{"formula": "amorphous SiO2 with 4.1 OH per nm²", "case": "reaction O-H* + Ru(cymene)(chd) → O-Ru(chd)(cymene·H)* (Ru(cymene)(chd) = (1,3-cyclohexadiene)(p-cymene)ruthenium) at a full inhibitor layer of (dimethylamino)trimethylsilane (bound by SiMe3(NMe2) + H* → SiC3H9* + C2H7N; 2.8 per nm²), less one molecule per cell,, 1.45 nm² cell, gas at 10 Pa", "xc": "transition-state theory on r²SCAN+rVV10", "remark": "not checked against measurements; one patch of a glass that a learned potential made; the slab has a lower form; with estimated vibrations", "log10 of the frequency factor for reaction of the adsorbed molecule in s⁻¹ at 250 °C": 12.2, "log10 of the rate constant from the adsorbed state in s⁻¹ at 250 °C": -9.2}
{"formula": "TiN (100), bare", "case": "reaction Ru(EtCp)(dmpd) → Ru(EtCp)* + dmpd* (Ru(EtCp)(dmpd) = (2,4-dimethylpentadienyl)(ethylcyclopentadienyl)ruthenium) at a full inhibitor layer of acetylacetone (enol) (bound by Hacac → C5H7O2* + ½ H2; 3.4 per nm²), 10 Pa gas pressure, 1.78 nm² cell", "xc": "transition-state theory on r²SCAN+rVV10", "remark": "not checked against measurements; a surface atom is drawn up, over an unknown barrier; from a constrained structure, not a true saddle; its electronic state is in doubt; with estimated vibrations", "log10 of the frequency factor for reaction of the adsorbed molecule in s⁻¹ at 250 °C": 13.6, "log10 of the rate constant from the adsorbed state in s⁻¹ at 250 °C": -55.2}
{"formula": "a-MoO3 with 4.1 OH/nm² (Mo native oxide model)", "case": "reaction HfCp(NMe2)3 → Hf(C5H5)(NMe2)2* + NMe2* (HfCp(NMe2)3 = (cyclopentadienyl)tris(dimethylamido)hafnium), 10 Pa gas pressure, 1.46 nm² cell", "xc": "transition-state theory on r²SCAN+rVV10", "remark": "this method missed its lab check on sticking probabilities; a lower path may exist; an electron probably moves on adsorption; one patch of a glass that a learned potential made; the path was followed in a higher electronic state; with estimated vibrations", "log10 of the frequency factor for reaction of the adsorbed molecule in s⁻¹ at 250 °C": 13.1, "log10 of the rate constant from the adsorbed state in s⁻¹ at 250 °C": 4.8}
{"formula": "bare Mo(110)", "case": "reaction Ru(tmm)(CO)3 → Ru(tmm)(CO)2* + CO* (Ru(tmm)(CO)3 = tricarbonyl(trimethylenemethane)ruthenium) at a full inhibitor layer of acetic acid (bound by AcOH → C2H3O* + O* + ½ H2; 3.9 per nm²), less one molecule per cell,, 1.54 nm² cell, gas at 10 Pa", "xc": "transition-state theory on r²SCAN+rVV10", "remark": "not checked against measurements; from a constrained structure, not a true saddle; the inhibitors move aside, over an unknown barrier; the top may be a constrained point on the way into the layer; with estimated vibrations", "log10 of the frequency factor for reaction of the adsorbed molecule in s⁻¹ at 250 °C": 13.1, "log10 of the rate constant from the adsorbed state in s⁻¹ at 250 °C": -0.6}
{"formula": "bare W(110)", "case": "reaction [C2H5S]* + HfCl4 → Cl* + [C2H5S]HfCl3* at a full inhibitor layer of ethanethiol (bound by EtSH → C2H5S* + ½ H2; 6.1 per nm²), less one molecule per cell,, 1.48 nm² cell, gas at 10 Pa", "xc": "transition-state theory on r²SCAN+rVV10", "remark": "not checked against measurements; from a constrained structure, not a true saddle; the top may be a constrained point on the way into the layer; with estimated vibrations", "log10 of the frequency factor for reaction of the adsorbed molecule in s⁻¹ at 250 °C": 12.1, "log10 of the rate constant from the adsorbed state in s⁻¹ at 250 °C": 7.9}
{"formula": "clean Ru(0001) surface", "case": "reaction Ru(chd)(CO)3 → Ru(chd)(CO)3* (between the inhibitors; Ru(chd)(CO)3 = tricarbonyl(1,3-cyclohexadiene)ruthenium) at a full inhibitor layer of butanal (bound by butanal → C4H7O* + ½ H2; 3.8 per nm²), less one molecule per cell,, 10 Pa gas pressure, 1.57 nm² cell", "xc": "transition-state theory on r²SCAN+rVV10", "remark": "not checked against measurements; from a constrained structure, not a true saddle; the inhibitors move aside, over an unknown barrier; the top may be a constrained point on the way into the layer; with estimated vibrations", "log10 of the frequency factor for reaction of the adsorbed molecule in s⁻¹ at 250 °C": 13.5, "log10 of the rate constant from the adsorbed state in s⁻¹ at 250 °C": 8.1}
{"formula": "a-Al2O3 (7.2 OH/nm²)", "case": "reaction O-H* + Mo(PhEt)2 → O-Mo(PhEt)(PhEt·H)* (Mo(PhEt)2 = bis(ethylbenzene)molybdenum) at a full inhibitor layer of aniline (bound by aniline + OH* → C6H6N* + H2O; 4.5 per nm²), less one molecule per cell,, 10 Pa gas pressure, 1.11 nm² cell", "xc": "transition-state theory on r²SCAN+rVV10", "remark": "not checked against measurements; from a constrained structure, not a true saddle; one patch of a glass that a learned potential made; the slab has a lower form; with estimated vibrations", "log10 of the frequency factor for reaction of the adsorbed molecule in s⁻¹ at 250 °C": 12.2, "log10 of the rate constant from the adsorbed state in s⁻¹ at 250 °C": -53.6}
{"formula": "clean Cu(111) surface", "case": "reaction Ru(dmbd)(CO)3 → Ru(dmbd)(CO)2* + CO* (Ru(dmbd)(CO)3 = tricarbonyl(2,3-dimethylbutadiene)ruthenium) at a full inhibitor layer of acetic acid (bound by AcOH → C2H3O2* + ½ H2; 6.7 per nm²), less one molecule per cell,, 10 Pa gas pressure, 1.48 nm² cell", "xc": "transition-state theory on r²SCAN+rVV10", "remark": "not checked against measurements; a higher saddle may lie on the way; a surface atom is drawn up, over an unknown barrier; an unconfirmed saddle; with estimated vibrations", "log10 of the frequency factor for reaction of the adsorbed molecule in s⁻¹ at 250 °C": 11.1, "log10 of the rate constant from the adsorbed state in s⁻¹ at 250 °C": -13.5}
{"formula": "a-TiO2 (4.1 OH/nm²)", "case": "reaction BuSH → SBu* + H* (by S-H scission; BuSH = butanethiol), 10 Pa gas pressure, 1.46 nm² cell", "xc": "transition-state theory on r²SCAN+rVV10", "remark": "this method missed its lab check on sticking probabilities; one patch of a glass that a learned potential made; with estimated vibrations", "log10 of the frequency factor for reaction of the adsorbed molecule in s⁻¹ at 250 °C": 11.8, "log10 of the rate constant from the adsorbed state in s⁻¹ at 250 °C": 9.3}
{"formula": "a-Ta2O5 (4.7 OH/nm²)", "case": "reaction O-[C3H9Si]* + Ru(EtCp)2 → O-Ru(EtCp)* + [C3H9Si]EtCp (Ru(EtCp)2 = bis(ethylcyclopentadienyl)ruthenium) at a full inhibitor layer of (dimethylamino)trimethylsilane (bound by SiMe3(NMe2) + H* → SiC3H9* + C2H7N; 3.9 per nm²), less one molecule per cell,, 10 Pa gas pressure, 1.27 nm² cell", "xc": "transition-state theory on r²SCAN+rVV10", "remark": "not checked against measurements; a higher saddle may lie on the way; crowded by its periodic images; from a constrained structure, not a true saddle; one patch of a glass that a learned potential made; the slab has a lower form; with estimated vibrations", "log10 of the frequency factor for reaction of the adsorbed molecule in s⁻¹ at 250 °C": 12.0, "log10 of the rate constant from the adsorbed state in s⁻¹ at 250 °C": -17.3}
{"formula": "a-HfO2 (6.7 OH/nm²)", "case": "reaction O-H* + Hf(OtBu)4 → O-Hf(OtBu)3* + tBuOH (Hf(OtBu)4 = tetrakis(tert-butoxo)hafnium) at a full inhibitor layer of butylphosphonic acid (bound by BuPO3H2 + OH* → PC4H10O3* + H2O; 3.3 per nm²), 10 Pa gas pressure, 1.19 nm² cell", "xc": "transition-state theory on r²SCAN+rVV10", "remark": "not checked against measurements; crowded by its periodic images; from a constrained structure, not a true saddle; one patch of a glass that a learned potential made; other bonds change too; with estimated vibrations", "log10 of the frequency factor for reaction of the adsorbed molecule in s⁻¹ at 250 °C": 8.8, "log10 of the rate constant from the adsorbed state in s⁻¹ at 250 °C": -56.7}
{"formula": "amorphous Si3N4 with surface densities of 4.3 NH2 and 4.3 NH per nm²", "case": "reaction RuO4 → RuO4* (in which the surface's Si-N bond parts) at a full inhibitor layer of benzenethiol (bound by PhSH + NH2* → C6H5S* + NH3; 3.4 per nm²), less one molecule per cell,, 10 Pa gas pressure, 1.16 nm² cell", "xc": "transition-state theory on r²SCAN+rVV10", "remark": "not checked against measurements; a higher saddle may lie on the way; from a constrained structure, not a true saddle; its edge-sharing tetrahedra may be unusually reactive; one patch of a glass that a learned potential made; the slab has a lower form; with estimated vibrations", "log10 of the frequency factor for reaction of the adsorbed molecule in s⁻¹ at 250 °C": 12.3, "log10 of the rate constant from the adsorbed state in s⁻¹ at 250 °C": -13.5}